Calculated properties

ThSn3N (R-3m, #166) | r2SCAN | magnetic moment: 0.00 μ_B/atom
Heusler Pd2MnGe (Fm-3m, #225) | r2SCAN | magnetic moment: 1.08 μ_B/atom; vs measured: saturation moment per atom = 0.8 μB (L21, spontaneous magnetisation at 4.2 or 5 K)
Rh3CuSn2 (P-3m1) | r2SCAN | magnetic moment: 0.00 μ_B/atom
YThH4 (P4/mmm, #123) | r2SCAN+rVV10 | magnetic moment: 0.00 μ_B/atom
CuAl2-type iron digermanide | PBE | magnetic moment: 0.00 μ_B/atom
cadmium hexafluorozirconate (R-3, #148) | r2SCAN | magnetic moment: 0.00 μ_B/atom
CsBa2Au3 (Cmcm) | PBE | magnetic moment: 0.00 μ_B/atom
zinc(II) sulfide (Pnma, #62) | r2SCAN | magnetic moment: 0.00 μ_B/atom